compound  system  theory  remark  energy relative to the polar form [meV per 4-atom cell]
monolayer GeSe in the SnS structure  at -4% biaxial strain, in a form with the cell's two metals shifted opposite ways, on the polar form's lattice  r2SCAN+rVV10  not checked against measurements; the gap closes away from the polar form, so it's sensitive to the k-mesh  215.08
an SnS-type monolayer of SnSe  at +1% biaxial strain, in a form with the cell's two metals shifted opposite ways, on the polar form's lattice  r2SCAN+rVV10  not checked against measurements  72.70
an SnS-type monolayer of GeS  at -2% strain along the zigzag axis with the other axis held, in a form with no polar shift, on the polar form's lattice  DFT-PBEsol  not checked against measurements  101.80
one-monolayer-thick SnS nanosheet adopting the SnS structure type  +2% biaxial strain, nonpolar reference structure in the polar cell  DFT (LDA)  not checked against measurements  9.97
monolayer SnTe in the SnS structure  at +2% strain along the armchair axis with the other axis held, in a form with the polar displacement turned along the zigzag axis, on the polar form's lattice  DFT (r2SCAN)  not checked against measurements  61.59